Computed values

C$_2$Cl$_{16}$Si$_6$ (P$\bar{1}$); r2SCAN+D3(BJ); calculated electronic band gap: 5.00 eV
Ca$_6$LiNa$_2$N$_3$Se$_3$ (C2/m), +3% (100) biaxial strain, out-of-plane dimension fixed; DFT-r2SCAN; calculated electronic band gap: 1.21 eV
InTlNi$_4$Hf$_4$Sb$_2$ (I$\bar{4}$); DFT-HSE06; calculated electronic band gap: 0.42 eV
Pb5CdS6 (P-3m1), at 2 GPa; PBE0-1/3; calculated electronic band gap: 1.81 eV